ZnNiY₂ (space group Fm-3m, #225) by SevenNet-l3i5 (machine-learned potential) -> VRH shear modulus G 18.03 GPa, aggregate Young's modulus Y (VRH) 49.42 GPa, elastic constant C11 92.07 GPa, elastic constant C12 49.37 GPa, elastic constant C44 16.10 GPa, VRH Poisson's ratio 0.370
CoPTe (space group Pca2₁, #29) by SevenNet-0 (machine-learned potential) -> VRH shear modulus G 40.03 GPa, aggregate Young's modulus Y (VRH) 105.9 GPa, VRH Poisson's ratio 0.322, v_L (polycrystal) 4.569 km/s, transverse acoustic velocity v_T in polycrystalline form 2.339 km/s, θ_D from the mean sound velocity 306.7 K
Zn₅MgSTe₃Se₂ (space group Pm, #6) by SevenNet-l3i5+D3(BJ) (machine-learned potential) -> VRH shear modulus G 17.74 GPa, aggregate Young's modulus Y (VRH) 48.18 GPa, highest Γ-point phonon frequency of the simulation cell 326.5 cm⁻¹, mixing energy relative to MgZn₅SSe₅ and MgZn₅STe₅ in the Pm structure 15.54 meV/atom, VRH Poisson's ratio 0.358, v_L (polycrystal) 3.992 km/s
Ga₆N₃PAs₂ (space group P31m, #157) by PET-OMAD-S (machine-learned potential) -> VRH shear modulus G 42.74 GPa, aggregate Young's modulus Y (VRH) 112.0 GPa, elastic constant C11 147.9 GPa, elastic constant C12 73.23 GPa, elastic constant C13 57.11 GPa, elastic constant C33 220.9 GPa
AgZnCdGaTe4 (space group Pm) by DFT (r2SCAN) -> VRH shear modulus G 15.87 GPa, aggregate Young's modulus Y (VRH) 42.35 GPa, highest Γ-point phonon frequency of the simulation cell 215.8 cm⁻¹, mixing energy relative to AgCd₂GaTe₄ and AgZn₂GaTe₄ in the Pm structure -2.293 meV/atom, VRH Poisson's ratio 0.335, v_L (polycrystal) 3.337 km/s
Sn₂Pb₂SeTe₃ (space group R-3m, #166) by DFT (PBEsol) -> VRH shear modulus G 29.27 GPa, aggregate Young's modulus Y (VRH) 72.84 GPa, elastic constant C11 85.04 GPa, elastic constant C12 21.34 GPa, elastic constant C13 36.53 GPa, elastic constant C33 68.64 GPa
Zn₃Sr₂BaO₆ (space group C2, #5) by MACE-MPA-0 (machine-learned potential) -> VRH shear modulus G 29.13 GPa, aggregate Young's modulus Y (VRH) 78.18 GPa, highest Γ-point phonon frequency of the simulation cell 559.6 cm⁻¹, mixing energy relative to BaZnO₂ and SrZnO₂ in the P3121 structure 1.084 meV/atom, VRH Poisson's ratio 0.342, v_L (polycrystal) 4.879 km/s
V₂Ta₃Hf₂C₇ (space group R3m, #160) by PET-OMat-S (machine-learned potential) -> VRH shear modulus G 185.1 GPa, aggregate Young's modulus Y (VRH) 452.8 GPa, elastic constant C11 507.6 GPa, elastic constant C12 145.4 GPa, elastic constant C13 166.6 GPa, elastic constant C33 482.5 GPa
Ba2SrCaTe4 (space group P2/m) by PET-OMat-S (machine-learned potential) -> VRH shear modulus G 18.16 GPa, aggregate Young's modulus Y (VRH) 45.44 GPa, VRH Poisson's ratio 0.251
BaSeP₂O₈ (space group C2/m, #12) by SevenNet-0 (machine-learned potential) -> VRH shear modulus G 25.26 GPa, aggregate Young's modulus Y (VRH) 66.15 GPa, VRH Poisson's ratio 0.309, v_L (polycrystal) 4.847 km/s, transverse acoustic velocity v_T in polycrystalline form 2.547 km/s, θ_D from the mean sound velocity 348.2 K
La₂S₂Po (space group P-3m1, #164) by SOGGA -> VRH shear modulus G 24.34 GPa, aggregate Young's modulus Y (VRH) 64.00 GPa, elastic constant C11 87.22 GPa, elastic constant C12 52.09 GPa
CsCl-type RhSm by PET-OMat-S (machine-learned potential) -> VRH shear modulus G 29.96 GPa, aggregate Young's modulus Y (VRH) 81.55 GPa, elastic constant C11 155.9 GPa, elastic constant C12 68.70 GPa, elastic constant C44 23.22 GPa, VRH Poisson's ratio 0.361
Tl₂LaRbBr₆ (space group R3, #146) by SevenNet-l3i5 (machine-learned potential) -> VRH shear modulus G 3.18 GPa, aggregate Young's modulus Y (VRH) 8.84 GPa, elastic constant C11 18.20 GPa, elastic constant C12 12.88 GPa, elastic constant C13 11.17 GPa, elastic constant C33 14.83 GPa
AgNaF₂ (space group C2/m, #12) by DFT (PBEsol) -> VRH shear modulus G 8.29 GPa, aggregate Young's modulus Y (VRH) 23.23 GPa, VRH Poisson's ratio 0.401, v_L (polycrystal) 3.285 km/s, transverse acoustic velocity v_T in polycrystalline form 1.334 km/s
Cu6AsPS4Se4 (space group Amm2) by MACE-MPA-0 (machine-learned potential) -> VRH shear modulus G 20.40 GPa, aggregate Young's modulus Y (VRH) 54.62 GPa, highest Γ-point phonon frequency of the simulation cell 348.5 cm⁻¹, mixing energy relative to Cu₃AsS₂Se₂ and Cu₃PS₂Se₂ in the Fmm2 structure 2.477 meV/atom, VRH Poisson's ratio 0.339, v_L (polycrystal) 4.141 km/s
Al₆Ni₃Co₂Ru (space group Pmm2, #25) by MACE-MPA-0 (machine-learned potential) -> VRH shear modulus G 91.45 GPa, aggregate Young's modulus Y (VRH) 234.3 GPa, VRH Poisson's ratio 0.281, v_L (polycrystal) 6.893 km/s, transverse acoustic velocity v_T in polycrystalline form 3.803 km/s, θ_D from the mean sound velocity 548.2 K
SrKBr₃ (space group Cmcm, #63) by SevenNet-l3i5 (machine-learned potential) -> VRH shear modulus G 4.61 GPa, aggregate Young's modulus Y (VRH) 12.56 GPa, VRH Poisson's ratio 0.362, v_L (polycrystal) 2.549 km/s, transverse acoustic velocity v_T in polycrystalline form 1.185 km/s, θ_D from the mean sound velocity 119.2 K
Sb₄TeSe₃Br₄ (space group P3m1, #156) by MACE-MPA-0+D3(BJ) (machine-learned potential) -> VRH shear modulus G 9.70 GPa, aggregate Young's modulus Y (VRH) 25.18 GPa, elastic constant C11 46.42 GPa, elastic constant C12 22.57 GPa, elastic constant C13 11.05 GPa, elastic constant C33 22.30 GPa
TiNbSi4 (space group C2/m) by PET-OMAD-S (machine-learned potential) -> VRH shear modulus G 90.51 GPa, aggregate Young's modulus Y (VRH) 224.5 GPa, VRH Poisson's ratio 0.240, v_L (polycrystal) 7.346 km/s, transverse acoustic velocity v_T in polycrystalline form 4.295 km/s, θ_D from the mean sound velocity 584.5 K
MgCdTeS (space group Cm) by DFT (PBEsol) -> VRH shear modulus G 14.64 GPa, aggregate Young's modulus Y (VRH) 39.81 GPa, mixing energy relative to MgCdTe₂ and MgCdS₂ in the Cm structure 47.38 meV/atom, VRH Poisson's ratio 0.360, v_L (polycrystal) 3.925 km/s, transverse acoustic velocity v_T in polycrystalline form 1.837 km/s
Co₉Fe (space group P-6m2, #187) by MEAM (force field) -> VRH shear modulus G 82.35 GPa, aggregate Young's modulus Y (VRH) 216.9 GPa, elastic constant C11 315.3 GPa, elastic constant C12 144.4 GPa, elastic constant C13 127.6 GPa, elastic constant C33 349.9 GPa
Hg₂Cd₂SeTe₃ (space group P-4m2, #115) by DFT (LDA) -> VRH shear modulus G 14.74 GPa, aggregate Young's modulus Y (VRH) 40.14 GPa, elastic constant C11 72.50 GPa, elastic constant C12 30.85 GPa, elastic constant C13 42.18 GPa
Co5Ag3 (space group Cmmm) by EAM (force field) -> VRH shear modulus G 50.71 GPa, aggregate Young's modulus Y (VRH) 137.5 GPa, highest Γ-point phonon frequency of the simulation cell 248.5 cm⁻¹, VRH Poisson's ratio 0.355, v_L (polycrystal) 4.897 km/s, transverse acoustic velocity v_T in polycrystalline form 2.319 km/s
Sc₄BBr₃Cl₂ (space group C2/m, #12) by MACE-MPA-0 (machine-learned potential) -> VRH shear modulus G 20.47 GPa, aggregate Young's modulus Y (VRH) 49.54 GPa, VRH Poisson's ratio 0.210, v_L (polycrystal) 3.927 km/s, transverse acoustic velocity v_T in polycrystalline form 2.379 km/s, θ_D from the mean sound velocity 275.2 K